Simulation summary

When Sr2Ru3O10(100) on Al(111) is calculated with r2SCAN+rVV10, the work of separation W_sep is 3.14 J/m², the shortest interfacial contact distance is 1.73 angstrom and the ΔΦ (film relative to the substrate) is 0.00276 eV.
We ran r2SCAN+rVV10 on ThN(111) on Cu3Sn(100) and found that its work of separation W_sep is 2.72 J/m², its shortest interfacial contact distance is 2.93 angstrom and its ΔΦ (film relative to the substrate) is -1.06 eV.
We ran r2SCAN+rVV10 on Cu2S(102) on Ge(111), coincidence cell 2 and found that its work of separation W_sep is 1.19 J/m², its shortest interfacial contact distance is 2.37 angstrom and its interface dipole Δ is -0.0517 eV.
When Sn(110) on NdS(100) is calculated with r2SCAN+rVV10, the work of separation W_sep is 1.12 J/m², the shortest interfacial contact distance is 3.23 angstrom and the ΔΦ (film relative to the substrate) is 2.23 eV.
When P-6m2 ZrTe(10-10) on I-42d MgSiAs2(101) is calculated with r2SCAN+rVV10 (remark: this method failed a lab check: work of separation), the work of separation W_sep is 0.426 J/m².
When R-3m SnSb2Te4(0001) on Pm-3m SrTiO3(110) is calculated with r2SCAN+rVV10, the work of separation W_sep is 0.329 J/m², the shortest interfacial contact distance is 3.19 angstrom and the interface dipole Δ is -0.0732 eV.
We ran r2SCAN+rVV10 on Fm-3m Co2MnSi(111) on P-6m2 NbN(10-10), fit 2 and found that its work of separation W_sep is 3.18 J/m², its shortest interfacial contact distance is 1.80 angstrom and its ΔΦ (film relative to the substrate) is -1.46 eV.
We ran r2SCAN+rVV10 on PdCoO2(01-12) on bcc W(110) and found that its work of separation W_sep is 3.81 J/m², its shortest interfacial contact distance is 1.98 angstrom and its ΔΦ (film relative to the substrate) is -0.0176 eV.
We ran r2SCAN+rVV10 on Li(100) on ErSb(100) and found that its work of separation W_sep is 1.07 J/m², its shortest interfacial contact distance is 2.81 angstrom and its ΔΦ (film relative to the substrate) is -1.04 eV.
When Cmcm La3TaO7(100) on Pnma MoO3(100) is calculated with r2SCAN+rVV10, the work of separation W_sep is 0.594 J/m², the shortest interfacial contact distance is 2.75 angstrom and the interface dipole Δ is -3.43 eV.
When Ca2GeO4(010) on cubic LaAlO3(110) is calculated with r2SCAN+rVV10, the work of separation W_sep is 1.73 J/m², the shortest interfacial contact distance is 1.97 angstrom and the interface dipole Δ is -1.53 eV.
We ran r2SCAN+rVV10 on I4/mcm Ta2B(101) on P21/m MoTe2(001) and found that its work of separation W_sep is 1.70 J/m², its shortest interfacial contact distance is 2.67 angstrom and its ΔΦ (film relative to the substrate) is -1.10 eV.
When Sm2O2S(0001) on MoSe2(0001), coincidence cell 2 is calculated with r2SCAN+rVV10, the work of separation W_sep is 0.359 J/m², the shortest interfacial contact distance is 3.06 angstrom and the interface dipole Δ is -0.104 eV.
When P4/nmm LaOF(100) on Cmcm CaPtO3(110) is calculated with r2SCAN+rVV10, the work of separation W_sep is 1.42 J/m², the shortest interfacial contact distance is 2.06 angstrom and the interface dipole Δ is -1.60 eV.
When P213 RuGe(100) on P21/c Ag2SiS3(001) is calculated with r2SCAN+rVV10, the work of separation W_sep is 1.58 J/m², the shortest interfacial contact distance is 2.34 angstrom and the interface dipole Δ is -0.212 eV.
When P63/mmc RhTe(10-10) on P63/mmc Ta2AlC(0001) is calculated with r2SCAN+rVV10, the work of separation W_sep is 3.75 J/m², the shortest interfacial contact distance is 2.58 angstrom and the ΔΦ (film relative to the substrate) is -0.354 eV.